Computed values

## CoPd4Al5 [P4/mmm], (110) surface, 8.5 Å film
BLYP results
magnetic moment: 0.02 μ_B/atom

## (100)-oriented ScFe₄As₂ surface [P4₂/mnm, no. 136], 3.5 Å slab
GGA-PBEsol results
magnetic moment: 1.11 μ_B/atom